Calculated properties

Q: What does r2SCAN + spin-orbit coupling give for n-type carriers in As5Te7I (Cm, #8) (remark: The undoped crystal's own electrons and holes change the coefficient by 10 μV/K or more up to 10¹⁹ per cm³ at 600 K and up to 10²⁰ at 900 K, and the second set's often at heavier doping and lower temperature too. Those values hang on the gap, and on giving electrons and holes the same relaxation time. r2SCAN usually makes a gap too narrow. HSE06 gives these bands a gap of 0.57 eV)?
A: The Seebeck coefficient at 600 K (doping 1e+18 per cm³) is -258 μV/K, the Seebeck coefficient at 600 K (doping 1e+19 per cm³) is -331 μV/K, the Seebeck coefficient at 600 K (doping 1e+20 per cm³) is -174 μV/K and the Seebeck coefficient at 600 K (doping 1e+21 per cm³) is -57 μV/K.